| formula | symmetry | case | theory | result |
|---|---|---|---|---|
| Cu9Zn2Ge | P4/mmm | Al substituting for Zn, 1 in 8 | HISS | density of electronic states g(E) within roughly 0.4 eV on either side of the Fermi level 0.197 states/eV per atom |
| PtSn₄S₉Se | Cm, No. 8 | - | rVV10 | calculated widest DOS gap near the Fermi level EF 0.868 eV; calculated energy separation between the highest filled and lowest empty states 0.868 eV |
| AlGa₂Pd₂(112̄0) surface | P3̄m1, No. 164 | 8.4 Å thick film | r2SCAN+rVV10 | surface energy σ 1.47 J/m2 |
| SrKBrI₂ | Cmcm, No. 63 | - | PBEsol | shear modulus (VRH average) 7.01 GPa; Hill-averaged Young's modulus 18.29 GPa; Poisson's ratio (Voigt–Reuss–Hill average) 0.305 |